Compound  Functional  ΔE vs. fluorite phase [meV per atom]
anatase-type zirconium oxide  SevenNet-0 (machine-learned potential)  -48.03